DFT results

Sr₃Ga₃Ge₂TaO₁₄ [No. 150], neutral strontium vacancy, 46-atom cell; DFT-r2SCAN; net spin magnetization integrated over the cell 2 Bohr magnetons; maximum local spin moment 0.442 Bohr magnetons
FeCo2Pt3Ni2 [P4mm], Au substituting for Co (next to 4 Co and 8 Pt), 12.5% Au; optPBE-vdW; density of states within about 0.4 eV of the Fermi energy 1.269 states/eV per atom; spin polarization near EF -47.98 %; net spin magnetization integrated over the cell 33.58 Bohr magnetons; maximum local spin moment 2.760 Bohr magnetons
rocksalt ScS [No. 225], manganese-on-scandium substitution, 1 in 16; DFT-PBEsol; density of states within about 0.4 eV of the Fermi energy 0.519 states/eV per atom; spin polarization near EF -6.96 %; net spin magnetization integrated over the cell 3.964 Bohr magnetons; maximum local spin moment 3.895 Bohr magnetons
CuNi₃ [No. 44], (1 0 0) surface, 7.4 Å film; mTASK; total magnetic moment per atom 0.51 μB/atom
Ni6In2C [P4/mmm]; MS1; density of states within about 0.4 eV of the Fermi energy 0.643 states/eV per atom
BiAcK₂Se₄ [No. 10], strontium-on-actinium substitution, 1 in 4; DFT-r2SCAN; theoretical largest eigenvalue gap in the neighborhood of the Fermi level 2.039 eV; theoretical ε(lowest unoccupied) − ε(highest occupied) 0.000 eV
Cu₂SiS₃ [No. 36], (1 1 0) surface, 5.4 Å film; HISS; EA 4.02 eV
Ga5Al2P4As3 [R3m], Ge substituting for Al (next to 1 As and 3 P), 1 in 6; DFT-r2SCAN (remark: doubtful); net spin magnetization integrated over the cell 0.250 Bohr magnetons; maximum local spin moment 0.040 Bohr magnetons
InYN₂ [No. 47]; DFT-HSE06 (remark: doubtful); direction-averaged hole mass mh (harmonic mean) 0.455 m_0
MgHfZn2 [P4/mmm]; PET-OMat-S (machine-learned potential); cell volume per atom 17.8 A^3/atom
CoIrW₂ [No. 123], neutral iridium-on-tungsten antisite, 32-atom cell, from the pure elements; DFT-HSE06 (remark: doubtful: it includes the strain energy of another functional's geometry); defect formation energy -0.02 eV
Ga₂Ag₃Au₈ [No. 65], (1 1 0) surface, 20.9 Å film; DFT-HSE06; density of states within about 0.2 eV of the Fermi energy 0.222 states/eV per atom
Hg₂Cd₃MgTe₆ [No. 5], indium-on-mercury substitution (site 2 of 2), 1 in 6; DFT-HSE06 (remark: doubtful); substitution energy E_sub 0.41 eV
SnIrSe₄ [No. 12], 2D form, 4 layers; r²SCAN+D3(BJ); cleaving energy 0.43 J/m^2
Cu₂O [No. 63], (1 0 0) surface, 11.0 Å film; DFT-HSE06; EA 3.77 eV [expt.: Cu2O (cuprite, Pn-3m): electron affinity 3.1 eV (300 K, approximate)]
PdCo₃La₄Ge₄N₄ [No. 121]; PET-OMat-S (machine-learned potential); Voigt–Reuss–Hill shear modulus 61.92 GPa; VRH Young's modulus 159.3 GPa; ω_max(Γ) of the simulation cell 568.0 1/cm; E_mix (ref. LaPdGeN and LaCoGeN, both P4/nmm) 3.729 meV atom⁻¹; Poisson's ratio νH in the Hill approximation 0.286; longitudinal wave velocity of the polycrystalline aggregate 5.263 km/s